Simulation summary

| formula | space group | system | functional | theoretical band gap Eg [eV] |
|---|---|---|---|---|
| monoclinic Al₃BN₅Sc | Cm, monoclinic | - | PBEsol | 2.24 |
| tetragonal AlCr₂Ru₃ | P4/mmm, tetragonal | - | r2SCAN | 0.00 |
| rhombohedral C₃P₂Ta₅ | R3̄m, rhombohedral | - | WC | 0.00 |
| trigonal BrHILa | P3̄m1, trigonal | using the YHBrI cell parameters | LDA | 2.60 |